Calculated properties

| Formula | Space group | Functional | Mixing energy relative to CsH$_2$PO$_4$ and CsH$_2$AsO$_4$ in the Fdd2 structure [meV per atom] |
|---|---|---|---|
| Cs$_2$H$_4$AsPO$_8$ | C2 | GGA-PBEsol | 0.833 |